Q: What does PBEsol give for Al substituting for Ge in a sheet of ordered Sn₀.₅Ge₀.₅S₂ (16.7% Al) (remark: doubtful)?
A: The total magnetization of the cell is 0.440 μ_B and the largest atomic spin magnetic moment is 0.015 μ_B.

Task: estimate the LDA result for neutral S on the Cu site in copper chromium disulfide (R3m) (under +3% of biaxial strain in the (0001) plane, 28-atom cell).
Answer: total magnetization of the cell 20 μ_B and largest atomic spin magnetic moment 2.805 μ_B

Q: What does r2SCAN give for Si substituting for Al (next to 1 As and 3 Sb) in In₅Al₂As₅Sb₂ (R3m) (25% Si) (remark: doubtful)?
A: The total magnetization of the cell is 0.228 μ_B and the largest atomic spin magnetic moment is 0.057 μ_B.

Q: What does PBE give for F substituting for O (next to 1 Al and 2 Nb) in aluminum orthoniobate (Cmmm) (1 in 16)?
A: The total magnetization of the cell is 1 μ_B and the largest atomic spin magnetic moment is 0.411 μ_B.

Task: estimate the r2SCAN result for a neutral Mg-site vacancy (site 2 of 2) in ordered Mg₂Ge₀.₅Si₀.₅O₄ (P3m1) (28-atom cell).
Answer: total magnetization of the cell 2 μ_B and largest atomic spin magnetic moment 0.319 μ_B

Q: What does PBEsol give for As substituting for O (next to 3 Cd and 1 Zn) in CdZn2O3 (P63mc) (1 in 18)?
A: The total magnetization of the cell is 1 μ_B and the largest atomic spin magnetic moment is 0.255 μ_B.

Q: What does LDA give for Cu substituting for Cd (next to 1 S and 3 Se) in ordered CdS₀.₅Se₀.₅ (P3m1) (1 in 18) (remark: doubtful)?
A: The total magnetization of the cell is 0.497 μ_B and the largest atomic spin magnetic moment is 0.143 μ_B.

Task: estimate the PBE+U result for neutral interstitial F in half-Heusler titanium cobalt antimonide (24-atom cell).
Answer: total magnetization of the cell 1 μ_B and largest atomic spin magnetic moment 1.010 μ_B

Task: estimate the HSE06 result for a neutral Zn-site vacancy in ordered Mg₀.₇₅Zn₀.₂₅O (Pm3̄m) (32-atom cell) (remark: doubtful).
Answer: total magnetization of the cell 1.995 μ_B

Task: estimate the PBE result for a neutral Nb-on-Li antisite in ilmenite-type LiNbO3 (R-3) (40-atom cell).
Answer: total magnetization of the cell 1.999 μ_B

Q: What does r2SCAN give for In substituting for Pb (site 2 of 2) in Pb4CdSnTe6 (P-3m1) (1 in 12) (remark: doubtful)?
A: The total magnetization of the cell is 0.463 μ_B and the largest atomic spin magnetic moment is 0.083 μ_B.

Task: estimate the PBEsol result for a neutral Fe-site vacancy in L12 AlFe₃ (Pm3̄m) (32-atom cell) (remark: doubtful).
Answer: total magnetization of the cell 51.7 μ_B